DFT results

reaction HCl* → Cl* + H* on Si-terminated MnP-type RhSi(011) (axes b < a < c) precovered with 15.2 F per nm², slab area 1.58 × 10⁻¹⁴ cm² per cell by RPBE//rev-vdW-DF2 (remark: the surface itself rearranges; the layer rearranges into a lower form than its reference; an adsorbed state may be short-lived; the layer has a lower arrangement that the search missed; may include a further rebuilding of the surface; the layer is metastable; only an estimate, as no saddle converged; a reactant or product has no intact minimum) -> reverse activation barrier from the separately adsorbed products 0.89 eV
the reaction WO2* → WO* + O* on Si-terminated tetragonal WSi2(112) precovered with 16.9 Si per nm², 1.24 nm² cell by optB88-vdW//rev-vdW-DF2 (remark: the same calculation in rev-vdW-DF2 missed its lab check on clean surfaces' barriers; the surface itself rearranges; the layer rearranges into a lower form than its reference; the layer has a lower arrangement that the search missed) -> reverse activation barrier from the separately adsorbed products 1.07 eV
the reaction CH3CH2I* → C2H5* + I* on Ru(0001) precovered with 2.5 acac per nm², 1.59 nm² cell, acac: acetylacetonate by RPBE//rev-vdW-DF2 -> reverse activation barrier from the separately adsorbed products 2.64 eV
surface reaction Si2H6* → SiH3SiH2* + H* over IrSi(011), Si-terminated, axes b < a < c, with a preadsorbed Cl density of 8.9 per nm², slab area 1.57 × 10⁻¹⁴ cm² per cell by RPBE//rev-vdW-DF2 -> reverse activation barrier from the separately adsorbed products 2.30 eV, ETS − E(gas-phase reactant) 2.01 eV
decomposition of surface-bound CH3CH2I to surface-bound CH3CHI and H on Mo(110) with 5.3 coadsorbed Br atoms per nm², slab area 1.12 × 10⁻¹⁴ cm² per cell by RPBE//rev-vdW-DF2 (remark: an adsorbed state may be short-lived; the layer rearranges into a higher form than its reference, and a lower one may exist; the path may rise further; only an estimate, as no saddle converged; further bonds break past the saddle; the top lies below the separated reactants or products) -> reverse activation barrier from the separately adsorbed products -1.49 eV
the reaction Si3H8* → SiH3SiHSiH3* + H* on Si-terminated CoSi2(111) precovered with 9.0 Cl per nm², 1.12 nm² cell by RPBE//rev-vdW-DF2 (remark: the surface itself rearranges; the layer rearranges into a higher form than its reference, and a lower one may exist; may include a further rebuilding of the surface) -> reverse activation barrier from the separately adsorbed products 0.83 eV, ETS − E(gas-phase reactant) 3.69 eV
dissociation of adsorbed SiH2I2 into adsorbed SiH2I and I on the Cl-covered, Si-terminated NiSi2(111) surface (8.7 Cl nm⁻²), slab area 1.15 × 10⁻¹⁴ cm² per cell by rev-vdW-DF2 (remark: this method missed its lab check on clean surfaces' barriers; the surface itself rearranges; the layer rearranges into a higher form than its reference, and a lower one may exist; an adsorbed state may be short-lived; the barrier may be too high, as the path starts above the reactants' lowest state) -> reverse activation barrier from the separately adsorbed products 0.99 eV
the reaction Si3H8* + Br* → SiH3SiH2SiH2* + HBr* on Si-terminated tetragonal MoSi2(112) precovered with 6.5 Br per nm², 1.24 nm² cell by rev-vdW-DF2 (remark: this method missed its lab check on clean surfaces' barriers; the surface itself rearranges; the layer rearranges into a higher form than its reference, and a lower one may exist; the layer has a lower arrangement that the search missed; the barrier may be too high, as the path starts above the reactants' lowest state) -> reverse activation barrier from the separately adsorbed products 1.37 eV